iridium(III) fluoride (IrF$_{3}$) [R$\bar{3}$c, #167]
functional: r²SCAN
mass per unit volume: 8.56 g/cm³
energy relative to competing phases: -52 meV per atom
crystal binding energy relative to isolated atoms: 3.97 eV/atom

Na$_{4}$MnOF$_{4}$ [R3m, #160]
functional: r2SCAN+U
calculated direct band gap: 1.68 eV